[HSEsol] hexagonal ScPt2Zn (space group No. 194), Sc_Pt×, supercell of 32 atoms: density of electronic states g(E) within roughly 0.4 eV on either side of the Fermi level = 0.368 states/eV per atom
[r2SCAN meta-GGA] RhCo2 (space group Fd-3m), Pd substituting for Rh, 1 in 8: density of electronic states g(E) within roughly 0.4 eV on either side of the Fermi level = 0.807 states/eV per atom, near-EF spin polarization = -70.03 %, M_tot per cell = 37.66 μB, maximum local spin moment = 2.080 μB
[HSE06 hybrid DFT] monoclinic FeCoNiAu3 (space group No. 6): density of electronic states g(E) within roughly 0.4 eV on either side of the Fermi level = 0.261 states/eV per atom, near-EF spin polarization = -13.97 %, maximum local spin moment = 3.402 μB
[HSE06 hybrid DFT] Rh4NiSi2 (space group R-3m), neutral Si-on-Ni antisite, 28-atom cell: density of electronic states g(E) within roughly 0.4 eV on either side of the Fermi level = 0.416 states/eV per atom
[r2SCAN+D3(BJ)] 3R-TaSe2, Bi_Ta, 11.1% Bi substitution: density of electronic states g(E) within roughly 0.4 eV on either side of the Fermi level = 0.478 states/eV per atom
[r2SCAN+SOC] orthorhombic ordered Si0.5Ge0.25Sn0.25 (space group No. 44): density of electronic states g(E) within roughly 0.4 eV on either side of the Fermi level = 0.051 states/eV per atom
[vdW-DF] cubic Y4O (space group No. 221): density of electronic states g(E) within roughly 0.4 eV on either side of the Fermi level = 1.177 states/eV per atom
[DFT (PBEsol)] trigonal Pt2Si (space group No. 157): density of electronic states g(E) within roughly 0.4 eV on either side of the Fermi level = 0.194 states/eV per atom
[r2SCAN meta-GGA] monoclinic PdRh3Ni (space group No. 8): density of electronic states g(E) within roughly 0.4 eV on either side of the Fermi level = 1.574 states/eV per atom, ΔE_mix vs. I4/m Rh4Ni and I4/m Pd4Ni = 55.10 meV atom⁻¹
[DFT (PBEsol)] orthorhombic Cr3C2 (space group No. 63), Si_C (6-fold site), site fraction 1/12: density of electronic states g(E) within roughly 0.4 eV on either side of the Fermi level = 0.805 states/eV per atom
[GAM] cubic MgScPtCu (space group No. 216), Ni_Pt, site fraction 1/8: density of electronic states g(E) within roughly 0.4 eV on either side of the Fermi level = 0.632 states/eV per atom
[HSE06 hybrid DFT] orthorhombic Ti3AgCu4 (space group No. 25), V_Ag×, supercell of 32 atoms: density of electronic states g(E) within roughly 0.4 eV on either side of the Fermi level = 0.580 states/eV per atom